[transition-state theory on RPBE//r2SCAN+rVV10] α-cristobalite SiO2(101) terminated by 4.9 non-geminal single silanol groups per nm², reaction O-Co(MeCp)* + H2O → O-Co(OH)* + MeCpH (co-reactant's ligand exchange; following O-H* + Co(MeCp)2 → O-Co(MeCp)* + MeCpH; the grafted Co is bonded to one O and one OH of the surface), 1.63 nm² cell (remark: r2SCAN+rVV10 missed its lab check on barriers; a higher saddle may lie on the way; a spin crossing wasn't calculated; the reference surface relaxed to a lower form): log10 of the rate constant of crossing the barrier in s⁻¹ (from the adsorbed state, 300 °C) = 2.0, log10 of the rate constant of crossing the barrier in s⁻¹ (from the adsorbed state, 400 °C) = 3.6